{"compound": "InAl5", "space_group": "P4/mmm, no. 123", "system": "neutral Al monovacancy (site 3 of 3), 54-atom cell", "method": "GGA-PBEsol", "remark": "doubtful", "average DOS within approximately ±0.4 eV of the Fermi level [states/eV per atom]": 0.384}
{"compound": "PdAu3Cu2In3 (10-10) surface", "space_group": "P-62m, no. 189", "system": "6.6 Å film", "method": "r²SCAN", "specific surface energy [J m-2]": 1.02}
{"compound": "AuAsO4", "space_group": "I-4", "system": "(100) surface, 6.0 Å film", "method": "r2SCAN+D3(BJ)", "IP [eV]": 7.95}
{"compound": "BaRh2B2", "space_group": "I4/mmm, no. 139", "system": "neutral interstitial H atom, 25-atom cell, from the pure elements", "method": "r2SCAN+SOC", "remark": "doubtful: it includes the strain energy of another functional's geometry", "defect formation energy [eV]": -0.54}
{"compound": "CrWN2", "space_group": "Cm, no. 8", "system": "Cu atom occupying a Cr lattice site, 1 in 8", "method": "GGA-PBEsol", "cell parameter a [Å]": 4.925, "cell length b [Å]": 2.877, "length of lattice vector c [Å]": 5.520, "mean distance between the dopant and its 6 nearest neighbours [Å]": 2.163, "lattice volume change on a per-atom basis [%]": 0.562}
{"compound": "Ga4Al6P5Sb5", "space_group": "Cm, no. 8", "system": "As atom occupying a P lattice site (site 4 of 5), 10% As", "method": "HSE06", "cell parameter a [Å]": 33.68, "cell length b [Å]": 4.120, "length of lattice vector c [Å]": 7.149, "mean distance between the dopant and its 4 nearest neighbours [Å]": 2.489, "lattice volume change on a per-atom basis [%]": 0.580}
{"compound": "Ag2In2Sn (100) surface", "space_group": "P4/mbm, no. 127", "system": "4.1 Å film", "method": "GGA-PBEsol", "specific surface energy [J m-2]": 0.73}
{"compound": "HgGa2Se3Te", "space_group": "P1, no. 1", "system": "neutral Te monovacancy, 35-atom cell, from the pure elements", "method": "MACE-MPA-0 (machine-learned potential)", "defect formation energy [eV]": 1.56}
{"compound": "TeSe2O6", "space_group": "P21/c, no. 14", "method": "mBEEF", "electron effective mass [m_0]": 0.36}
{"compound": "Ba2In2Bi2P", "space_group": "C2/m, no. 12", "method": "r²SCAN", "enthalpy of formation [eV per atom]": -0.73}
{"compound": "BaMgF4 (010) surface", "space_group": "Cmc21, no. 36", "system": "7.3 Å film", "method": "BEEF-vdW", "remark": "doubtful: it includes the strain energy of another functional's geometry", "specific surface energy [J m-2]": 0.37}
{"compound": "PtAu3", "space_group": "I4/mmm", "method": "LDA", "average DOS within approximately ±0.2 eV of the Fermi level [states/eV per atom]": 0.254}
{"compound": "K3NbSe2Te2", "space_group": "Fmm2, no. 42", "system": "Bi atom occupying a Te lattice site, 1 in 8", "method": "r2SCAN+D3(BJ)-ATM", "net spin magnetisation per cell [μB]": 1, "largest single-site spin moment (m_max) [μB]": 0.341}
{"compound": "thortveitite-type Sc2Ge2O7", "system": "Cu atom occupying a Ge lattice site, 16.7% Cu", "method": "PBEsol+DMFT", "maximum dynamically screened moment of a d shell in the paramagnetic state [μB]": 0.344, "largest unscreened (instantaneous) d-shell local moment [μB]": 0.957}
{"compound": "In3GaP3As", "space_group": "P3m1, no. 156", "system": "neutral P monovacancy (next to 4 In), 32-atom cell", "method": "MS0", "remark": "doubtful", "net spin magnetisation per cell [μB]": 0.443, "largest single-site spin moment (m_max) [μB]": 0.039}
{"compound": "orthorhombic Ga2Se3", "space_group": "Imm2", "system": "Al substituting for Ga, 1 in 18", "method": "r2SCAN+rVV10", "energy of substitution [eV]": -0.74}
{"compound": "Hg2Zn3Se3Te2 (11-20) surface", "space_group": "R3m, no. 160", "system": "4.2 Å film", "method": "AM05", "computed minimum vertical band gap [eV]": 2.179}
{"compound": "V2CSn MAX phase (11-20) surface", "system": "6.2 Å film", "method": "rev-vdW-DF2", "remark": "doubtful: it includes the strain energy of another functional's geometry", "specific surface energy [J m-2]": 2.15}
{"compound": "Bi3Sb3S2Te7", "space_group": "P1, no. 1", "system": "free-standing 2D crystal, 2 layers", "method": "HSE06+D3", "remark": "doubtful", "IP [eV]": 5.08}
{"compound": "ScRh2NiB", "space_group": "P4/mmm, no. 123", "system": "Mn atom occupying a Rh lattice site, 1 in 12", "method": "GGA-PBEsol", "average DOS within approximately ±0.4 eV of the Fermi level [states/eV per atom]": 0.267, "spin polarization near the Fermi level [%]": -37.57, "net spin magnetisation per cell [μB]": 1.964, "largest single-site spin moment (m_max) [μB]": 1.880}
{"compound": "Al3NiTe4Br4", "space_group": "P1, no. 1", "method": "rev-vdW-DF2", "volume [Å³/atom]": 27.4}
{"compound": "Au2Sn (101) surface", "space_group": "I4/mmm, no. 139", "system": "10.2 Å film", "method": "LDA", "remark": "doubtful: it includes the strain energy of another functional's geometry", "specific surface energy [J m-2]": 0.83}
{"compound": "Ag3Cu2 (101) surface", "space_group": "P4/mmm, no. 123", "system": "11.1 Å film", "method": "r2SCAN+SOC", "remark": "doubtful: it includes the strain energy of another functional's geometry", "specific surface energy [J m-2]": 1.28}
{"compound": "CaHf2Ir2", "space_group": "I4/mmm, no. 139", "system": "Zr atom occupying a Hf lattice site, 1 in 10", "method": "BEEF-vdW", "average DOS within approximately ±0.4 eV of the Fermi level [states/eV per atom]": 0.610}